## sapphire (Al2O3), nitrogen–zirconium defect pair (N_O–Zr_Al), C1-symmetric defect with net charge 0
r²SCAN results
mean distance from N to 2 Al neighbours (for the defect's N): 1.861 Å
net spin moment: 0 μB